HSE06 with r2SCAN's spin-orbit shift run on CH on GaS finished: theoretical band gap E_g of GaS = 3.30 eV, theoretical band gap E_g of CH = 4.32 eV
r2SCAN+rVV10 run on MoP(10-10) (P-6m2)/AlTaO4(010) (Pbcn) stack finished: shortest distance across the interface = 2.71 Å, interfacial dipole = -0.0403 eV
r2SCAN+rVV10 run on TiO2(110) (brookite structure)–Au(111) interface finished: equilibrium interfacial distance d_0 = 2.34 Å
r2SCAN+rVV10 run on AuZn(110) (Pm-3m)/Cu(110) (Fm-3m) stack, coincidence cell 2 finished: work of separation = 2.88 J m-2, shortest distance across the interface = 2.45 Å, work function difference (AuZn minus Cu) = 0.399 eV
r2SCAN+rVV10 run on Na(110) (Im-3m)/KErS2(0001) (R-3m) stack, coincidence cell 4 (remark: this method failed a lab check: work of separation) finished: work of separation = 0.379 J m-2
r2SCAN+rVV10 run on SrMg2Sb2(0001) (P-3m1)/InGaN2(100) (Pmc21) [wurtzite (11-20)] stack finished: work of separation = 1.81 J m-2, shortest distance across the interface = 1.97 Å, interfacial dipole = -0.863 eV
r2SCAN with hybrid band edges run on GaN with a Ta0.7B0.3O2.2 overlayer (remark: a learned potential made the glass; this method failed a lab check: barrier for electrons) finished: electron barrier height = 1.39 eV
r2SCAN run on Ca3 Lu4 O9 (R32, #155), (10-17) slab finished: surface formation energy = 1.22 J m-2